## Zr3TiSnAl3 (Pm)
PW91 results
remark: doubtful: it includes the strain energy of another functional's geometry
formation enthalpy: -0.41 eV/atom

## InSbSe3 (Immm)
PBE results
formation enthalpy: -0.20 eV/atom